compound & system & functional & remark & result \\
\hline
α-cristobalite SiO$_2$(101) with a single-silanol density of 4.9 nm⁻² & reaction O-Ti(C5H5)(NMe2)2* + NH3 → O-Ti(C5H5)(NH2)(NMe2)* + HNMe2 (co-reactant's ligand exchange; following O-H* + TiCp(NMe2)3 → O-Ti(C5H5)(NMe2)2* + HNMe2; the grafted Ti is bonded to one O of the surface), periodic cell with a 1.63 nm² cross section & transition-state theory on HSE06-D3(BJ)//r²SCAN+rVV10 & r2SCAN+rVV10 missed its lab check on barriers; a higher saddle may lie on the way & log10 of the rate constant of crossing the barrier in s⁻¹ (from the adsorbed state, 300 °C) 2.0; log10 of the rate constant of crossing the barrier in s⁻¹ (from the adsorbed state, 400 °C) 3.4 \\
hydroxylated monoclinic HfO2(-111), with 2.3 terminal OH and 2.3 bridging OH per nm² & ordered monolayer of the silanetriol C8H20O3Si (O-H* + R-Si(OH)3 → O-Si(OH)2R* + H2O, R = octyl), 2.29 molecules per nm², 1 per cell & rev-vdW-DF2 & this kind of calculation missed its lab check; such tilts were far too large; the silanes aren't cross-linked; protons moved, so the layer isn't quite the equation's product; includes a rearrangement of the surface & tilt of the tails from the surface normal 69 degrees \\
Ga-Zn-O in the amorphous phase (Ga:Zn at. ratio 1:1) & O atom (bonded to 2 Ga and 2 Zn; 3.72 Å from the defect) at interstitial H (charge +1; as a hydroxyl; nearest metals Ga at 2.4 Å, Zn at 2.4 Å, Ga at 3.0 Å, Zn at 3.1 Å and Zn at 3.5 Å) & DFT-r2SCAN & such values missed their lab check; a learned potential made the glass; the sign means little, as η is near 1 & quadrupole coupling C_Q of ¹⁷O -3.34 MHz; field-gradient asymmetry η 0.90 \\
Si0.5Ge0.5(100)-(2×1), with one H on each dimer atom & surface Ge atom (bonded to H and 2 Ge, and to S of the adsorbate; 0.1 Å above the adsorbate-free surface's top heavy atom) beside adsorbed atomic S, coverage 0.82 per nm² & PBEsol ΔSCF on r²SCAN+rVV10 geometries & its lab check passed, but had no case like this; one random arrangement of the alloy; a 3p hole stands in for the 3d one; a bond of the surface opens & core-level Ge 3d5/2 binding energy (from the vacuum level of the adsorbate-free surface, calibrated to one measured line) 34.34 eV; core-level Ge 3d5/2 binding-energy shift (relative to the substrate's own line) 0.65 eV \\
Ni(CO)$_4$* → Ni(CO)$_3$* + CO* on C$_2$H$_5$-precovered (4.3 nm⁻²) Al/Ni-terminated NiAl(110) & simulation cell of 0.94 nm² in the surface plane & harmonic transition-state theory on r²SCAN+rVV10//rev-vdW-DF2 & the same calculation in rev-vdW-DF2 missed its lab check on clean surfaces' barriers; the layer rearranges into a higher form than its reference, and a lower one may exist; may be too fast, as any rise to the separated fragments isn't counted & log10 of the forward rate constant in s⁻¹ (200 °C) 11.3; log10 of the forward rate constant in s⁻¹ (300 °C) 11.5; log10 of the forward rate constant in s⁻¹ (400 °C) 11.6 \\
Si(111)-H surface & reaction Ga(CH3)3(g) + H* → Ga(CH3)2* + CH4(g) (exchange with a surface group; the two bonds swap partners) at a surface Si atom, 1.15 nm² slab cell & ωB97M-V//r²SCAN+rVV10 & not checked against measurements & adsorption energy before reaction (negative if bound) -0.40 eV; reaction energy (from the separated reactants to the separated products) -0.88 eV; reaction energy (from the separated reactants to the adsorbed products, before desorption) -1.05 eV; desorption energy of the gaseous product 0.17 eV \\
gaseous SnCl3(OSiMe3) & name: trichloro(trimethylsiloxo)tin & binary-encounter-Bethe (BEB) theory on G0W0 levels//ωB97X-D3(BJ) & this method missed its lab check & peak total electron-impact ionization cross section 27.3 Å² \\
SiHCl$_3$* → SiHCl$_2$* + Cl* on Ru/Si-terminated CsCl-type RuSi(110) with 12.3 O/nm² preadsorbed & simulation cell of 0.97 nm² in the surface plane & rev-vdW-DF2 & the layer has a lower arrangement that the search missed; the barrier may be too high, as the path starts above the reactants' lowest state; the surface itself rearranges; counts from the reactant's rearranged layer; the top may be too high, as its layer is in a higher form than the reactant's; the search may have missed a lower arrangement of the layer; may include a further rebuilding of the surface & Si-Cl distance in the transition state (breaking bond) 2.37 Å; magnitude of the transition state's imaginary frequency (rigid slab) 98 cm-1; net Bader charge on the adsorbate in the transition state -0.28 e; zero-point correction to the forward barrier -0.03 eV \\